AlH<sub>2</sub>ScTe<sub>2</sub> (Pmm2), external pressure of 12 GPa
functional: GGA-PBEsol
a: 3.385 Å
lattice parameter b: 3.825 Å
cell parameter along the c axis: 6.579 Å
D<sub>calc</sub>: 6.416 g/cm^3
average nearest-neighbor distance: 2.208 Å
smallest first-neighbour distance of hydrogen: 1.898 Å

S<sub>5</sub>SeZn<sub>6</sub> (P3m1), (0001) in-plane biaxial strain of -0.75%
functional: GGA-PBEsol
a: 3.791 Å
cell parameter along the c axis: 18.84 Å
D<sub>calc</sub>: 4.472 g/cm^3
average nearest-neighbor distance: 2.323 Å
smallest first-neighbour distance of sulfur: 2.306 Å
distance from S to its farthest first-shell neighbor: 2.323 Å

Ge<sub>4</sub>Si<sub>3</sub>Sn (P3m1), (11-20) in-plane biaxial strain of -1%
functional: GGA-PBEsol
a: 3.987 Å
cell parameter along the c axis: 13.07 Å
D<sub>calc</sub>: 4.520 g/cm^3
average nearest-neighbor distance: 2.412 Å
smallest first-neighbour distance of tin: 2.509 Å
distance from Sn to its farthest first-shell neighbor: 2.564 Å

Mo2Se3Te (P3m1), -1.2% biaxial strain in the (0001) plane
functional: PBE+D3(BJ)
a: 3.291 Å
cell parameter along the c axis: 26.05 Å
D<sub>calc</sub>: 7.560 g/cm^3
average nearest-neighbor distance: 2.555 Å
smallest first-neighbour distance of tellurium: 2.699 Å
distance from Te to its farthest first-shell neighbor: 2.699 Å